{"formula": "(101)-oriented α-cristobalite SiO2 with a single-silanol surface concentration of 4.9 × 10¹⁴ cm⁻²", "case": "S atom (in C2H7NSSb; bonded to H and Sb) of the adsorbed product of the step O-Sb(NMe2)2* + H2S → O-Sb(NMe2)(SH)* + HNMe2 (earlier: Sb(NMe2)3 binds at O-H and loses NMe2 as HNMe2), coverage 0.61 × 10¹⁴ cm⁻²", "xc": "r2SCAN ΔSCF on r2SCAN+rVV10 geometries", "remark": "not checked against measurements; the product may have lower forms", "initial-state term of ΔEB(S 2p3/2) relative to S attached to 2 H in H2S gas [eV]": 0.26}
{"formula": "hexagonal La2O3(0001) hydroxylated to 10.0 OH groups/nm²", "case": "S atom (in SH; bonded to H, and to La of the surface; accepting 5 H bonds from O) of reacted H2S (split into SH (on La) and H (on O)), coverage 0.83 × 10¹⁴ cm⁻²", "xc": "r2SCAN ΔSCF on r2SCAN+rVV10 geometries", "remark": "not checked against measurements; one of several forms of this termination; the surface is metastable, as it has a lower form; other products may be lower", "initial-state term of ΔEB(S 2p3/2) relative to S attached to 2 H in H2S gas [eV]": -3.10}